Computed values

- CrAu6In [P4/mmm, no. 123], magnetic ordering: ferromagnetic: PBEsol density of electronic states g(E) within roughly 0.4 eV on either side of the Fermi level 0.431 states/eV per atom, spin polarization P close to the Fermi level 4.95 %, largest single-site spin moment (m_max) 3.604 μB
- Ga7N2As3Sb2 [R3m, no. 160], under 2 GPa pressure: r²SCAN+rVV10 density of electronic states g(E) within roughly 0.4 eV on either side of the Fermi level 0.119 states/eV per atom
- InSnBi [Pnma], +0.5% biaxial strain in the (010) plane: OFR2 density of electronic states g(E) within roughly 0.4 eV on either side of the Fermi level 0.547 states/eV per atom
- Ta4W3Ru [Pmmm, no. 47]: BLYP density of electronic states g(E) within roughly 0.4 eV on either side of the Fermi level 0.526 states/eV per atom
- MnRh7 [Fm-3m]: PBEsol density of electronic states g(E) within roughly 0.4 eV on either side of the Fermi level 1.221 states/eV per atom, largest single-site spin moment (m_max) 3.106 μB
- BaPd4O8 [R-3m], on the lattice of BaNi4O8: PBEsol+SOC (remark: doubtful: the cells may differ in a second way, such as a distortion that only some of them made, so their differences needn't come from the stated change) density of electronic states g(E) within roughly 0.4 eV on either side of the Fermi level 0.650 states/eV per atom
- Sr2Ca2Sn3GeN4 [Pm, no. 6]: HSE06 density of electronic states g(E) within roughly 0.4 eV on either side of the Fermi level 0.154 states/eV per atom
- TaNbO4 [Pmn21, no. 31], under 20 GPa pressure: LAK density of electronic states g(E) within roughly 0.4 eV on either side of the Fermi level 0.338 states/eV per atom
- FeIr2Zn [P4/mmm], +3% biaxial strain in the (001) plane: MVS density of electronic states g(E) within roughly 0.4 eV on either side of the Fermi level 0.645 states/eV per atom, spin polarization P close to the Fermi level -4.64 %, largest single-site spin moment (m_max) 3.254 μB
- HfZr2VN4 [C2], spins alternating (110) planes: r2SCAN density of electronic states g(E) within roughly 0.4 eV on either side of the Fermi level 0.307 states/eV per atom, largest single-site spin moment (m_max) 1.975 μB, energy relative to the ferromagnetically initialized configuration -34.92 meV per V atom
- Mn2Li5Ga [Pbam, no. 55]: r2SCAN (remark: doubtful: the cells may differ in a second way, such as a distortion that only some of them made, so their differences needn't come from the stated change) density of electronic states g(E) within roughly 0.4 eV on either side of the Fermi level 0.438 states/eV per atom, largest single-site spin moment (m_max) 4.332 μB
- LaYRh2In4 [C2/m, no. 12]: HSE06 density of electronic states g(E) within roughly 0.4 eV on either side of the Fermi level 0.386 states/eV per atom